Calculated properties

When InAgI2 (I4/mcm) ((110)-plane biaxial strain: +2%) is calculated with r2SCAN, the elastic strain energy is 2.896 meV/atom and the average of the two in-plane principal stresses (tension taken as positive) is 0.678 GPa.
When a 2D sheet of ordered Mo0.5W0.5S2 (in-plane uniaxial ε = +4.5%, ⊥ shortest lattice translation, other dimensions kept constant) is calculated with PBE, the hole conductivity effective mass (directional harmonic mean) is 1.857 m_e, the elastic strain energy is 22.50 meV/atom and the uniaxial stress (tension positive) is 5.362 N/m.
When Co2RbKO3 (R-3m) (in the unit cell of KRbSn2O3) is calculated with vdW-DF-C09, the net magnetic moment μ is 0.41 μB/atom.
When GaPtLi2 (F-43m) is calculated with LDA, the electronic DOS in a window of about ±0.2 eV centered on the Fermi energy is 0.326 states/eV per atom and the average Fermi velocity is 8.869 10⁵ m/s.
We ran PBE on Sc2InAlO6 (R3) and found that its lowest zone-center optical phonon frequency (negative if imaginary) is 155.6 cm⁻¹.
We ran PBEsol on GeSi2 (P-3m1) (-2.4% uniaxial strain along [1-100]) (remark: doubtful: the gap is so narrow that the bands may be crossed or inverted) and found that its calculated smallest valence-to-conduction band gap at the same k-point is 1.117 eV.
When ordered Si0.5Ge0.5 (Pmma) is calculated with PBE, the lattice parameter a is 3.958 Å, the b lattice parameter is 3.963 Å, the lattice parameter c is 5.593 Å, the crystallographic density D_x is 3.812 g/cm^3, the ⟨d_NN⟩ is 2.405 Å and the minimum Si–neighbor distance d_min is 2.385 Å.
When Al16Hf3Sr3 (C2/m) is calculated with PBE, the mean atomic volume is 20.7 Å3/atom.
When Mn2BiTiO6 (R3) is calculated with r2SCAN, the electronic DOS in a window of about ±0.2 eV centered on the Fermi energy is 0.403 states/eV per atom, the spin polarisation of the electronic states near the Fermi level is -100 % and the max. atomic spin moment m_s is 4.389 μ_B.
We ran PBE on FeLiS2 (P-3m1) ([0001]–[1-100] shear strain: +5.4%) and found that its electronic DOS in a window of about ±0.2 eV centered on the Fermi energy is 0.834 states/eV per atom, its average Fermi velocity is 1.319 10⁵ m/s, its spin polarisation of the electronic states near the Fermi level is -93.02 % and its max. atomic spin moment m_s is 0.882 μ_B.
We ran MACE-MPA-0 (machine-learned potential) on AlNbO4 (aluminum niobate) (P-4m2) (P = 4 GPa) and found that its mean atomic volume is 10.0 Å3/atom.
When beta-silicon nitride ((0001) biaxial strain, ε_∥ = -2.4%, ε_⊥ = 0) is calculated with PBEsol, the ε(0) is 8.2. In experiments on unstrained Si3N4 (P63/m), the static permittivity is 7.9 (ceramic, hot-pressed, at 10 GHz).
When ZrOS (zirconium oxysulfide) (F-43m) is calculated with PBE, the lowest zone-center optical phonon frequency (negative if imaginary) is -53.76 cm⁻¹.
When Ti3SSe5 (P3m1) is calculated with LDA, the calculated bandgap is 0.00 eV.
We ran PBE on Y3Mn6Al2 (I-42m) and found that its lattice parameter a is 9.221 Å and its lattice parameter c is 9.276 Å.
We ran PBEsol on AlPt2Mn (Fm-3m) and found that its crystallographic density D_x is 13.61 g/cm^3, its ⟨d_NN⟩ is 2.655 Å, its lattice parameter a is 6.131 Å and its average Pt-site bond length (8 nearest neighbors) is 2.655 Å. When it is measured, a = 6.24 Å (L21, 298 K, some L10 also present).